## ZrSiC2 (P63mc), -1% biaxial strain in the (0001) plane
optB88-vdW results
mean electron effective mass: 0.48 electron masses

## ScAlO3 (scandium orthoaluminate) (R32), pressure: 4 GPa
PBEsol results
remark: doubtful
mean electron effective mass: 1.79 electron masses

## NaLiB2F8 (Amm2), +1% (010) biaxial strain
PBE+D3(BJ) results
mean electron effective mass: 0.67 electron masses

## Ga4TeSe2S (Cm)
revPBE results
mean electron effective mass: 1.48 electron masses

## GaAl2As3 (P3m1)
WC results
mean electron effective mass: 0.06 electron masses

## Li2TaAsO6 (R3)
PBE results
mean electron effective mass: 0.72 electron masses

## Sb2SSeTe (R3m)
GLLB-SC results
mean electron effective mass: 0.32 electron masses

## thortveitite-type cadmium diarsenate
PBE results
remark: doubtful: the differences between the cells may be largely numerical noise or rounding
mean electron effective mass: 0.27 electron masses